PET-MAD-S 1.6 (machine-learned potential) predicts that aluminum orthovanadate (P2/c, monoclinic) has a mean atomic volume of 9.1 Å3/atom.
PET-MAD-S 1.6 (machine-learned potential) predicts that Y2CS (P6_3/mmc, hexagonal) (remark: without LO-TO splitting) has a highest-frequency Γ mode without LO–TO splitting of 544 cm-1.
DFT (PBEsol) gives ScSeH (P-6m2, hexagonal) (in the ScSH lattice) a calculated VBM–CBM gap of 0.43 eV.
optB88-vdW predicts that Mg3Zn3SnO8 (C2/m, monoclinic) (remark: doubtful: it includes the strain energy of another functional's geometry) has a formation enthalpy of -2.18 eV per atom.
DFT (PBEsol) gives Pb6CdSe7 (I4/mmm, tetragonal) ((110)-plane biaxial strain: -1%) a mean atomic volume of 27.1 Å3/atom.
DFT (PBEsol) predicts that FeAu2Sb (I4/mmm) (remark: not the ground state) has a magnetization M of 0.69 μB/atom.
hybrid DFT (HSE06) gives Fe3InSn2 (P6/mmm, hexagonal) (remark: not the ground state; doubtful) a formation enthalpy of 0.03 eV per atom.
HSE12s gives ruthenium dinitride (Pnnm, orthorhombic) a mean atomic volume of 8.8 Å3/atom.
DFT (r2SCAN) gives Rb4ClBr3 (Pm-3m, cubic) a density ρ of 3.179 g/cm^3, an average nearest-neighbor distance ⟨dNN⟩ of 3.428 Å, a lattice constant a of 6.857 Å and a mean Rb-site bond distance (CN = 6) of 3.428 Å.
DFT (PBEsol) predicts that BaSrCa2Zn (P4/mmm) (remark: without LO-TO splitting) has a highest-frequency Γ mode without LO–TO splitting of 200 cm-1.
WC gives RbK2ReO4 (I-4, tetragonal) a mean atomic volume of 19.3 Å3/atom.
Experiment gives CaSiF6 (tetragonal) a formation enthalpy of -2824 kJ/mol (298.15 K). vdW-DF-cx predicts that calcium silicofluoride (Fm-3m, cubic) has a formation enthalpy of -3.48 eV per atom.
N12 predicts that RhSn2 (Fm-3m) (+2% biaxial strain in the (001) plane) (remark: without LO-TO splitting) has a highest-frequency Γ mode without LO–TO splitting of 157 cm-1.
PET-MAD-S 1.6 (machine-learned potential) predicts that MgZn2AsClI2 (Pm, monoclinic) has a formation enthalpy of -0.95 eV per atom.
MACE-MPA-0 (machine-learned potential) gives ScAsO4 (Cmmm) a Voigt–Reuss–Hill shear modulus of 92.81 GPa, a Young's modulus (Voigt–Reuss–Hill average) of 235.3 GPa, a Hill-averaged Poisson ratio of 0.268, a longitudinal sound speed in the polycrystalline material of 7.962 km s⁻¹, a polycrystalline shear wave velocity of 4.483 km s⁻¹ and a θD from the mean sound velocity of 667.3 K.
As measured, unstrained Si (orthorhombic o-Si24 (CAS zeolite type), Cmcm) has a band gap of 1.3 eV (quasidirect, approximate). hybrid DFT (HSE06) predicts that open-framework elemental silicon (Si24) ((010)-plane biaxial strain: -1%) has a calculated VBM–CBM gap of 1.02 eV.